Calculated properties

* a free-standing (100) film of 4 cation layers cut from monoclinic (P21/c) HfO2, bare: r2SCAN+rVV10 (remark: not checked against measurements) mean effective coordination number CN_eff for cation plane 1 from the top surface and its counterpart from the bottom surface 5.3, mean effective coordination number CN_eff for cation plane 2 from the top surface and its counterpart from the bottom surface 6.7
* slab model of the orthorhombic Pca21 ZrO2 (011) surface (free-standing, 8 cation layers), polar axis [001], (1×2) surface cell of 76 Å² with 1 × (OH⁻ adsorbed on the P+ surface, H⁺ on the P− surface): r2SCAN+rVV10 (remark: not checked against measurements) effective coordination number in cation layer 1, counted from the positively polarized surface 5.7, effective coordination number in cation layer 2, counted from the positively polarized surface 6.5, effective coordination number in cation layer 3, counted from the positively polarized surface 6.2, effective coordination number in cation layer 4, counted from the positively polarized surface 6.4, effective coordination number in cation layer 5, counted from the positively polarized surface 6.3, effective coordination number in cation layer 6, counted from the positively polarized surface 6.3